- K2Ba2V3F12 (R-3): r2SCAN+U (remark: the magnetic order is undecided) largest local moment 2.17 μB, spontaneous magnetization 0.12 T, energy change from FM to the most stable non-FM ordering -127 meV per magnetic atom
- hexagonal Eu2BeSi3 (P6/mmm, No. 191): DFT-r2SCAN largest local moment 6.80 μB, spontaneous magnetization 1.37 T, absolute value of the spin polarization at EF 59 %, energy change from FM to the most stable non-FM ordering 1 meV per magnetic atom
- tetragonal Mg3Mn3Fe10As8 (P4mm, No. 99): DFT-r2SCAN largest local moment 4.12 μB, spontaneous magnetization 0.50 T, absolute value of the spin polarization at EF 32 %, energy change from FM to the most stable non-FM ordering -72.1 meV per magnetic atom
- rhombohedral Sr3RhO6 (R-3c, No. 167): DFT-r2SCAN largest local moment 1.23 μB, spontaneous magnetization 0.00 T, energy change from FM to the most stable non-FM ordering -16 meV per magnetic atom